DFT results

Within r²SCAN+SOC, the Nb-Rh compound NbRh in Pmma is found to have a density of electronic states g(E) within roughly 0.4 eV on either side of the Fermi level of 0.855 states/eV per atom.
Within GGA-PBEsol, Ge$_{2}$O$_{8}$SiSn in Imm2 is found to have a compression modulus of 229 GPa.
Within GGA-PBEsol, a neutral P-on-Sb antisite in In3PSb2 in P-3m1 (24-atom cell, from the pure elements) is found to have a formation energy E$_{f}$ of 0.14 eV.
Within r²SCAN, a neutral Co-site vacancy in tantalum cobalt silicide (TaCoSi) in Pnma (24-atom supercell) is found to have a density of electronic states g(E) within roughly 0.4 eV on either side of the Fermi level of 0.477 states/eV per atom.
Within r²SCAN+SOC, Sr4Zn3Ga in Pmm2 is found to have a density of electronic states g(E) within roughly 0.4 eV on either side of the Fermi level of 0.761 states/eV per atom.
YCo2Zn in R3m was studied in HSE06 (remark: doubtful: it includes the strain energy of another functional's geometry), where its ΔH$_{f}$ equals -0.17 eV/atom.
Substitutional N on the O site (site 4 of 8) in magnesium cadmium zinc oxide (Mg$_{3}$Cd$_{2}$Zn$_{3}$O$_{8}$) in Cm (1 in every 16 substituted) was studied in GW (G0W0 from r²SCAN), where its calculated widest gap in the density of states around E$_{F}$ equals 1.659 eV and its calculated gap between the highest occupied and lowest unoccupied levels equals 1.659 eV.
The (010) surface of Nb-Rh-Ni compound NbRhNi in Amm2 (film thickness 7.2 Å) was studied in mBEEF, where its work function equals 4.25 eV.
niobium iridium aluminum silicide (Nb$_{2}$Ir$_{6}$Al$_{3}$Si) in I4mm was studied in r²SCAN, where its density of electronic states g(E) within roughly 0.4 eV on either side of the Fermi level equals 0.227 states/eV per atom.
Within GGA-PBEsol, the (100) surface of MgLa2Y in C2/m (13.1 Å film) is found to have a calculated E$_{gap}$ of 0.00 eV.
Substitutional Mn on the Ta site (site 1 of 4) in ordered Ta$_{1.6}$Nb$_{0.4}$C in P$\bar{1}$ (1 in every 16 substituted) was studied in r²SCAN, where its substitution energy E$_{sub}$ equals 1.62 eV.
The (100) surface of Ba-Ca-Zn-Bi compound BaCaZnBi$_{2}$ in Cmc2$_{1}$ (film thickness 9.5 Å) was studied in r²SCAN+SOC (remark: doubtful: it includes the strain energy of another functional's geometry), where its surface energy γ equals 0.62 J/m2.